Computed values

Task: estimate the PBEsol result for OsGe [P2$_{1}$3, No. 198].
Answer: onset of strong absorption (10 per μm) 0.818 eV, reflectance at 589 nm 50.75 %, refractive index at 589 nm 4.671, extinction coefficient at 589 nm 2.403, refractive index at 193 nm 2.734 and extinction coefficient at 193 nm 3.028

Task: estimate the r2SCAN result for Ga$_{4}$AgIn$_{3}$S$_{8}$ [P4/m, No. 83].
Answer: onset of strong absorption (10 per μm) 1.204 eV, reflectance at 589 nm 19.74 %, refractive index at 589 nm 2.459, refractive index at 193 nm 2.011 and extinction coefficient at 193 nm 1.861

Task: estimate the M06-HF result for chalcopyrite GaCuTe$_{2}$.
Answer: onset of strong absorption (10 per μm) 6.705 eV, reflectance at 589 nm 15.41 %, refractive index at 589 nm 2.293, extinction coefficient at 589 nm 0.000, refractive index at 193 nm 3.042 and extinction coefficient at 193 nm 0.001
As measured, it has a refractive index of 3.3 (chalcopyrite).

Q: What does PBEsol give for Zn2SnGeN4 [Pmn21]?
A: The onset of strong absorption (10 per μm) is 2.779 eV, the reflectance at 589 nm is 21.38 %, the refractive index at 589 nm is 2.673, the extinction coefficient at 589 nm is 0.330, the refractive index at 193 nm is 2.370 and the extinction coefficient at 193 nm is 1.288.

Q: What does mBJ give for KCsTeCl$_{4}$I$_{2}$ [I$\bar{4}$m2, No. 119]?
A: The onset of strong absorption (10 per μm) is 2.478 eV, the reflectance at 589 nm is 17.66 %, the refractive index at 589 nm is 2.450, the extinction coefficient at 589 nm is 0.000, the refractive index at 193 nm is 0.863 and the extinction coefficient at 193 nm is 0.024.

Q: What does HSE06 give for Lu$_{4}$Te$_{3}$S$_{2}$O$_{2}$ [C2, No. 5] (remark: doubtful: the k-mesh, or the interpolation on it, may be too coarse)?
A: The onset of strong absorption (10 per μm) is 1.768 eV, the reflectance at 589 nm is 36.84 %, the refractive index at 589 nm is 2.866 and the extinction coefficient at 589 nm is 1.790.

Task: estimate the r2SCAN result for ullmannite-type BiIrSe.
Answer: onset of strong absorption (10 per μm) 1.397 eV, reflectance at 589 nm 54.19 %, refractive index at 589 nm 4.685, extinction coefficient at 589 nm 2.930, refractive index at 193 nm 1.536 and extinction coefficient at 193 nm 2.444

Q: What does HSE06 give for SnBi$_{4}$SiO$_{10}$ [Cm, No. 8]?
A: The onset of strong absorption (10 per μm) is 4.491 eV, the reflectance at 589 nm is 13.69 %, the refractive index at 589 nm is 2.175, the extinction coefficient at 589 nm is 0.000, the refractive index at 193 nm is 2.283 and the extinction coefficient at 193 nm is 1.146.

Q: What does SCAN give for orthorhombic CsK₂S₂Tl [Pmn2₁]?
A: The onset of strong absorption (10 per μm) is 2.574 eV, the reflectance at 589 nm is 19.48 %, the refractive index at 589 nm is 2.580, the extinction coefficient at 589 nm is 0.001, the refractive index at 193 nm is 1.429 and the extinction coefficient at 193 nm is 0.852.

Task: estimate the PBEsol result for SnCa$_{6}$SiNF [F$\bar{4}$3m, No. 216].
Answer: onset of strong absorption (10 per μm) 0.938 eV, reflectance at 589 nm 40.51 %, refractive index at 589 nm 3.551, extinction coefficient at 589 nm 1.779, refractive index at 193 nm 0.738 and extinction coefficient at 193 nm 1.463

Task: estimate the HSE06 result for ThTlAuSe3 [Cmcm].
Answer: onset of strong absorption (10 per μm) 2.835 eV, reflectance at 589 nm 30.73 %, refractive index at 589 nm 3.488, extinction coefficient at 589 nm 0.000, refractive index at 193 nm 1.755 and extinction coefficient at 193 nm 1.906

Q: What does HSE06 give for Au$_{2}$BaSiS$_{2}$Se$_{2}$ [P2$_{1}$2$_{1}$2, No. 18]?
A: The onset of strong absorption (10 per μm) is 3.527 eV, the reflectance at 589 nm is 18.72 %, the refractive index at 589 nm is 2.525, the extinction coefficient at 589 nm is 0.008, the refractive index at 193 nm is 2.276 and the extinction coefficient at 193 nm is 1.594.